Computed values

BEEF-vdW on rescaled rev-vdW-DF2 geometries run on single N dopant replacing a host atom 4.6 Å under the W(100) surface, optimized geometry has N off its nominal site (remark: the same calculation in rev-vdW-DF2 missed its lab check on pure metals) finished: substitution energy of N for W (N referenced to gas-phase NH3 minus 3/2 H2, W to solid W) = 3.23 eV
RPBE on rescaled rev-vdW-DF2 geometries run on Ta in place of one Sc atom 4.9 Å below the Al/Sc-terminated Al3Sc(111) surface (remark: the same calculation in rev-vdW-DF2 missed its lab check on pure metals) finished: E_f(Ta_Sc) with respect to solid Ta and Sc = 0.84 eV
RPBE on rescaled rev-vdW-DF2 geometries run on single Si dopant replacing a host atom 2.2 Å under the Ir(111) surface (remark: the same calculation in rev-vdW-DF2 missed its lab check on pure metals) finished: E_f(Si_Ir) with respect to solid Si and Ir = -0.70 eV, segregation energy relative to the equivalent site 4.4 Å below the surface (negative if this site is favored) = -0.45 eV
r²SCAN+rVV10 on rescaled rev-vdW-DF2 geometries run on As in place of one Si atom 3.2 Å below the Si-terminated Mo3Si(110) surface (remark: the same calculation in rev-vdW-DF2 missed its lab check on pure metals) finished: substitution energy of As for Si (As referenced to gas-phase AsH3 minus 3/2 H2, Si to solid Si) = 0.47 eV
PBEsol on r²SCAN geometries run on iridium in place of an tantalum atom in amorphous Ru50Ta50, averaged over the different sites (remark: not checked against measurements; a learned potential made the glass; only 2 sites gave a value) finished: E_f of the substitutional defect relative to bulk Ir and bulk Ta = -0.12 eV
r²SCAN+rVV10 on rescaled rev-vdW-DF2 geometries run on Ru_Si defect 2.3 Å beneath the Mo/Si-terminated tetragonal MoSi2(110) surface (remark: the same calculation in rev-vdW-DF2 missed its lab check on pure metals) finished: E_f(Ru_Si) with respect to solid Ru and Si = 2.64 eV, segregation energy relative to the equivalent site 4.5 Å below the surface (negative if this site is favored) = -0.82 eV
RPBE on rescaled rev-vdW-DF2 geometries run on TiSi(210) slab with one N atom substituted at the Ti site 3.1 Å below its Si/Ti-terminated surface, axes b < c < a, N relaxes off the site (remark: the same calculation in rev-vdW-DF2 missed its lab check on pure metals) finished: substitution energy of N for Ti (N referenced to gas-phase NH3 minus 3/2 H2, Ti to solid Ti) = 3.55 eV, segregation energy relative to the equivalent site 5.1 Å below the surface (negative if this site is favored) = -0.68 eV
r²SCAN+rVV10 on rescaled rev-vdW-DF2 geometries run on one Ti-for-Al substitution 5.4 Å deep in Al3Ti(110) with Al termination (remark: the same calculation in rev-vdW-DF2 missed its lab check on pure metals) finished: E_f(Ti_Al) with respect to solid Ti and Al = 0.84 eV
BEEF-vdW on rescaled rev-vdW-DF2 geometries run on one copper atom replacing aluminum in the uppermost plane of the aluminum-terminated (001) face of theta-CuAl2 (remark: the same calculation in rev-vdW-DF2 missed its lab check on pure metals) finished: E_f(Cu_Al) with respect to solid Cu and Al = 0.16 eV, segregation energy relative to the equivalent site 4.7 Å below the surface (negative if this site is favored) = -0.09 eV
rev-vdW-DF2 run on CoSi2(110) slab with one O atom substituted at the Si site 1.9 Å below its Co/Si-terminated surface, optimized geometry has O off its nominal site (remark: this method missed its lab check on pure metals; metastable, as the impurity lies lower away from the site) finished: E_f(O_Si) referenced to H2O(g) − H2(g) and solid Si = 2.24 eV, segregation energy relative to the equivalent site 3.8 Å below the surface (negative if this site is favored) = -0.52 eV
rev-vdW-DF2 run on single C dopant replacing a host atom 3.7 Å under the Rh(100) surface, optimized geometry has C off its nominal site (remark: this method missed its lab check on pure metals) finished: energy cost of replacing one rhodium atom by carbon, relative to gaseous CH4 less 2 H2 and to solid rhodium = 3.58 eV
BEEF-vdW on rescaled rev-vdW-DF2 geometries run on single O dopant replacing a host atom 5.4 Å under the Cu(100) surface, optimized geometry has O off its nominal site (remark: the same calculation in rev-vdW-DF2 missed its lab check on pure metals) finished: E_f(O_Cu) referenced to H2O(g) − H2(g) and solid Cu = 2.57 eV
r²SCAN+rVV10 on rescaled rev-vdW-DF2 geometries run on carbon replacing one aluminum atom in the outermost layer of the (110) surface of CoAl terminated by aluminum and cobalt, optimized geometry has C off its nominal site (remark: the same calculation in rev-vdW-DF2 missed its lab check on pure metals; the slab may have a lower magnetic state; a host atom moved far off its site) finished: energy cost of replacing one aluminum atom by carbon, relative to gaseous CH4 less 2 H2 and to solid aluminum = 4.44 eV, segregation energy relative to the equivalent site 4.1 Å below the surface (negative if this site is favored) = -1.08 eV
RPBE on rescaled rev-vdW-DF2 geometries run on Cl in place of one Si atom 2.5 Å below the Ni/Si-terminated NiSi(111) surface, axes b < a < c (remark: the same calculation in rev-vdW-DF2 missed its lab check on pure metals) finished: E_sub (Cl from HCl(g) − ½H2(g), Si to Si(s)) = 3.58 eV, segregation energy relative to the equivalent site 4.9 Å below the surface (negative if this site is favored) = 0.07 eV
r²SCAN+rVV10 on rescaled rev-vdW-DF2 geometries run on F in place of one Ni atom 0.7 Å below the Ni-terminated δ-Ni2Si(100) surface, axes b < a < c, F relaxes off the site (remark: the same calculation in rev-vdW-DF2 missed its lab check on pure metals; the clean slab may be magnetic) finished: ΔE_sub for μ(F) = E(HF gas) − ½ E(H2 gas) and μ(Ni) = E(FM solid Ni) = -0.43 eV
RPBE on rescaled rev-vdW-DF2 geometries run on one B-for-Si substitution 5.3 Å deep in ZrSi2(021) with Si termination, axes c < a < b (remark: the same calculation in rev-vdW-DF2 missed its lab check on pure metals) finished: substitution energy of B for Si (B referenced to gas-phase BH3 minus 3/2 H2, Si to solid Si) = 1.02 eV
RPBE on rescaled rev-vdW-DF2 geometries run on substitutional Pt atom in the top layer of Mo(111) (remark: the same calculation in rev-vdW-DF2 missed its lab check on pure metals) finished: E_f(Pt_Mo) with respect to solid Pt and Mo = -1.02 eV, segregation energy relative to the equivalent site 5.2 Å below the surface (negative if this site is favored) = -1.54 eV
r²SCAN+rVV10 on rescaled rev-vdW-DF2 geometries run on iridium replacing one aluminum atom in the outermost layer of the (110) surface of NiAl terminated by aluminum and nickel (remark: the same calculation in rev-vdW-DF2 missed its lab check on pure metals) finished: E_f(Ir_Al) with respect to solid Ir and Al = 1.84 eV, segregation energy relative to the equivalent site 4.2 Å below the surface (negative if this site is favored) = 0.31 eV
r²SCAN+rVV10 on rescaled rev-vdW-DF2 geometries run on RhAl(110) slab with one W atom substituted at the Rh site 4.3 Å below its Al/Rh-terminated surface (remark: the same calculation in rev-vdW-DF2 missed its lab check on pure metals) finished: E_f(W_Rh) with respect to solid W and Rh = 3.72 eV
rev-vdW-DF2 run on O in place of one Ni atom in the top plane of the ferromagnetic Ni(100) surface, optimized geometry has O off its nominal site (remark: this method missed its lab check on pure metals) finished: substitutional formation energy (O from H2O(g) − H2(g), Ni to ferromagnetic solid Ni) = 0.15 eV, segregation energy relative to the equivalent site 5.2 Å below the surface (negative if this site is favored) = -2.80 eV
r²SCAN+rVV10 on rescaled rev-vdW-DF2 geometries run on substitutional Zn at the Ta site 4.0 Å below the Al-terminated Al3Ta(110) surface (remark: the same calculation in rev-vdW-DF2 missed its lab check on pure metals) finished: E_f(Zn_Ta) with respect to solid Zn and Ta = 2.20 eV
rev-vdW-DF2 run on C in place of one Si atom in the top plane of the Ru/Si-terminated CsCl-type RuSi(110) surface, optimized geometry has C off its nominal site (remark: this method missed its lab check on pure metals) finished: energy cost of replacing one silicon atom by carbon, relative to gaseous CH4 less 2 H2 and to solid silicon = 4.17 eV, segregation energy relative to the equivalent site 4.2 Å below the surface (negative if this site is favored) = 0.16 eV
RPBE on rescaled rev-vdW-DF2 geometries run on one Ga-for-Si substitution 5.1 Å deep in PtSi(011) with Si termination, shortest axis b, longest axis c (remark: the same calculation in rev-vdW-DF2 missed its lab check on pure metals) finished: substitution energy of Ga for Si (Ga referenced to gas-phase GaH3 minus 3/2 H2, Si to solid Si) = -1.35 eV
RPBE on rescaled rev-vdW-DF2 geometries run on substitutional O at the Ta site 1.2 Å below the Si-terminated TaSi2(10-12) surface, optimized geometry has O off its nominal site (remark: the same calculation in rev-vdW-DF2 missed its lab check on pure metals; metastable, as the impurity lies lower away from the site) finished: E_f(O_Ta) referenced to H2O(g) − H2(g) and solid Ta = 1.80 eV, segregation energy relative to the equivalent site 4.2 Å below the surface (negative if this site is favored) = -2.52 eV
rev-vdW-DF2 run on one F atom filling a single Si vacancy in the top atomic layer of the Si-terminated (111) facet of NiSi2, optimized geometry has F off its nominal site (remark: this method missed its lab check on pure metals) finished: E_sub (F from HF(g) − ½H2(g), Si to Si(s)) = 0.92 eV, segregation energy relative to the equivalent site 4.6 Å below the surface (negative if this site is favored) = -0.75 eV
r2SCAN run on yttrium in place of an tantalum atom in amorphous TaN, averaged over the different sites (remark: not checked against measurements; a learned potential made the glass) finished: E_f of the substitutional defect relative to bulk Y and bulk Ta = -0.48 eV
rev-vdW-DF2 run on single C dopant replacing a host atom 4.5 Å under the Pd(111) surface, optimized geometry has C off its nominal site (remark: this method missed its lab check on pure metals) finished: energy cost of replacing one palladium atom by carbon, relative to gaseous CH4 less 2 H2 and to solid palladium = 2.72 eV
r²SCAN+rVV10 on rescaled rev-vdW-DF2 geometries run on C in place of one Nb atom 1.2 Å below the Si-terminated NbSi2(10-12) surface, C relaxes off the site (remark: the same calculation in rev-vdW-DF2 missed its lab check on pure metals; metastable, as the impurity lies over 1 eV lower away from the site) finished: energy cost of replacing one niobium atom by carbon, relative to gaseous CH4 less 2 H2 and to solid niobium = 6.29 eV, segregation energy relative to the equivalent site 4.1 Å below the surface (negative if this site is favored) = -1.12 eV
BEEF-vdW on rescaled rev-vdW-DF2 geometries run on hafnium substituted for one titanium atom lying 1.3 Å beneath the aluminum-terminated (110) surface of gamma TiAl, planes indexed using the cell with four atoms (remark: the same calculation in rev-vdW-DF2 missed its lab check on pure metals) finished: E_f(Hf_Ti) with respect to solid Hf and Ti = 0.16 eV, segregation energy relative to the equivalent site 4.2 Å below the surface (negative if this site is favored) = -0.10 eV
BEEF-vdW on rescaled rev-vdW-DF2 geometries run on Al substituting for one Ti atom 4.6 Å beneath the Si/Ti-terminated (131) surface of C54 TiSi2, shortest axis a, longest axis c (remark: the same calculation in rev-vdW-DF2 missed its lab check on pure metals) finished: E_f(Al_Ti) with respect to solid Al and Ti = 2.66 eV
r²SCAN+rVV10 on rescaled rev-vdW-DF2 geometries run on Ga in place of one Si atom 0.6 Å below the Co/Si-terminated CoSi(100) surface (remark: the same calculation in rev-vdW-DF2 missed its lab check on pure metals; the slab may have a lower magnetic state; the clean slab may be magnetic) finished: substitution energy of Ga for Si (Ga referenced to gas-phase GaH3 minus 3/2 H2, Si to solid Si) = -1.01 eV
r2SCAN run on iridium in place of an tantalum atom in amorphous TaB2, averaged over the different sites (remark: not checked against measurements; a learned potential made the glass) finished: E_f of the substitutional defect relative to bulk Ir and bulk Ta = 1.62 eV